compound, system, theory, remark, result
a-InGaZnO4 at a low density of 5.53 g/cm³, "Zn atom (neighbours O at 1.89, 1.94, 2.02 and 2.06 Å; nearest metal In at 3.06 Å), quenched, defect-free, sample ID 4", r2SCAN ΔSCF, not checked against measurements; a learned potential made the glass, Zn 2p core-level shift (CLS) from the mean Zn binding energy in the pristine film 0.05 eV
gas-phase dissociation Ta(O)H(OiPr)2 → Ta(O)H(OiPr) + OiPr, -, r2SCAN-D4//ωB97X-D3(BJ), not checked against measurements, dissociation energy at 0 K 5.30 eV